Simulation summary

Formula & System & Theory & Remark & Stable charge across the gap of Si0.75Ge0.25 [e] \\
\hline
a Si dangling bond (backed by three Si) with added NH2 near the interface of SiO2 on Si0.75Ge0.25(001) strained to Si & 0.8 Å into the Si0.75Ge0.25 from interface 2 & r²SCAN & one site in one model; shallow levels aren't counted; a lower structure may be missing; its depth differs with its charge & 0.00 \\